## Fe₂Cr₂C [P4/mmm, No. 123], +2% axial strain in the [001] direction
PBE results
remark: doubtful
cell volume per atom: 10.5 A^3/atom